At the r²SCAN level, Ba₃Ag₂Sn₄ [C2/m, No. 12] shows a R at λ = 450 nm of 39 %, a R at λ = 550 nm of 41 %, a R at λ = 633 nm of 44 % and a R at λ = 650 nm of 44 %.

At the r²SCAN level, Co₂Ni₂Rh [C2/m, No. 12] shows a R at λ = 450 nm of 66 %, a R at λ = 550 nm of 66 %, a R at λ = 633 nm of 67 % and a R at λ = 650 nm of 67 %.

At the r²SCAN level, ZnGa₃Al₁₂ [P4/mmm, No. 123] shows a R at λ = 450 nm of 91 %, a R at λ = 550 nm of 90 %, a R at λ = 633 nm of 89 % and a R at λ = 650 nm of 88 %.

According to r²SCAN, CuIn₄SnS₈ [R3m, No. 160] has a R at λ = 450 nm of 27 %, a R at λ = 550 nm of 24 %, a R at λ = 633 nm of 23 % and a R at λ = 650 nm of 23 %.

According to r2SCAN+rVV10, Ca₆Sn₂NSe [Fm3̄m, No. 225] has a R at λ = 450 nm of 35 %, a R at λ = 550 nm of 40 %, a R at λ = 633 nm of 33 % and a R at λ = 650 nm of 32 %.

According to r²SCAN, La₃Zn₃Si₂ [Cmcm, No. 63] has a R at λ = 450 nm of 47 %, a R at λ = 550 nm of 48 %, a R at λ = 633 nm of 50 % and a R at λ = 650 nm of 50 %.

At the r²SCAN level, Sc₄TiRu₅ [P4/mmm, No. 123] shows a R at λ = 450 nm of 47 %, a R at λ = 550 nm of 46 %, a R at λ = 633 nm of 44 % and a R at λ = 650 nm of 44 %.

At the r²SCAN level, MoRuSi [Pnma, No. 62] shows a R at λ = 450 nm of 57 %, a R at λ = 550 nm of 61 %, a R at λ = 633 nm of 61 % and a R at λ = 650 nm of 60 %.

At the r²SCAN level, BaAuIn2Ga [I4mm] shows a R at λ = 450 nm of 56 %, a R at λ = 550 nm of 57 %, a R at λ = 633 nm of 61 % and a R at λ = 650 nm of 61 %.

At the r2SCAN+rVV10 level, Ba₄InP₄ [P4₂/nmc, No. 137] shows a R at λ = 450 nm of 27 %, a R at λ = 550 nm of 25 %, a R at λ = 633 nm of 24 % and a R at λ = 650 nm of 24 %.

At the r²SCAN level, Ti6TaIr5 [Immm] shows a R at λ = 450 nm of 52 %, a R at λ = 550 nm of 62 %, a R at λ = 633 nm of 63 % and a R at λ = 650 nm of 63 %.

According to r²SCAN, Ta₄NbRh₅ [P4/mmm, No. 123] has a R at λ = 450 nm of 58 %, a R at λ = 550 nm of 60 %, a R at λ = 633 nm of 55 % and a R at λ = 650 nm of 54 %.

At the r²SCAN level, Hf2CP [R-3m] shows a R at λ = 450 nm of 37 %, a R at λ = 550 nm of 40 %, a R at λ = 633 nm of 38 % and a R at λ = 650 nm of 38 %.

At the r²SCAN level, Mg₅GaAl₂ [Cmcm, No. 63] shows a R at λ = 450 nm of 88 %, a R at λ = 550 nm of 88 %, a R at λ = 633 nm of 87 % and a R at λ = 650 nm of 87 %.

According to r²SCAN, Ti₆IrPt [Pm3̄, No. 200] has a R at λ = 450 nm of 51 %, a R at λ = 550 nm of 63 %, a R at λ = 633 nm of 65 % and a R at λ = 650 nm of 65 %.

At the r²SCAN level, Ag₄SbTe [P4/mmm, No. 123] shows a R at λ = 450 nm of 40 %, a R at λ = 550 nm of 36 %, a R at λ = 633 nm of 38 % and a R at λ = 650 nm of 38 %.

According to r²SCAN, CaMgCu₁₀ [Pmmm, No. 47] has a R at λ = 450 nm of 59 %, a R at λ = 550 nm of 67 %, a R at λ = 633 nm of 73 % and a R at λ = 650 nm of 75 %.

According to r²SCAN, Zr₆InGa [Pm3̄, No. 200] has a R at λ = 450 nm of 61 %, a R at λ = 550 nm of 59 %, a R at λ = 633 nm of 62 % and a R at λ = 650 nm of 62 %.

At the r²SCAN level, MgZn2-type TmRe₂ shows a R at λ = 450 nm of 56 %, a R at λ = 550 nm of 61 %, a R at λ = 633 nm of 66 % and a R at λ = 650 nm of 66 %.

At the r²SCAN level, Y₂ScGe₂ [P4/mbm, No. 127] shows a R at λ = 450 nm of 45 %, a R at λ = 550 nm of 45 %, a R at λ = 633 nm of 45 % and a R at λ = 650 nm of 44 %.

According to r²SCAN, Y₃Ge₂Se [Immm, No. 71] has a R at λ = 450 nm of 31 %, a R at λ = 550 nm of 32 %, a R at λ = 633 nm of 36 % and a R at λ = 650 nm of 37 %.

According to r²SCAN, MgCu2In [Fm-3m] has a R at λ = 450 nm of 75 %, a R at λ = 550 nm of 66 %, a R at λ = 633 nm of 61 % and a R at λ = 650 nm of 59 %.

According to r²SCAN, Ti2Fe2Co2InAl [P-4m2] has a R at λ = 450 nm of 54 %, a R at λ = 550 nm of 49 %, a R at λ = 633 nm of 45 % and a R at λ = 650 nm of 44 %.

At the r²SCAN level, ThRh₂B₂C [I4/mmm, No. 139] shows a R at λ = 450 nm of 52 %, a R at λ = 550 nm of 50 %, a R at λ = 633 nm of 51 % and a R at λ = 650 nm of 52 %.